Simulation summary

* Ag2SiTe2Se in Cmc21: HSE06 hybrid DFT calculated energy gap 1.07 eV
* DyRbO₂ in R3̄m: r2SCAN meta-GGA ΔH_f -2.98 eV/atom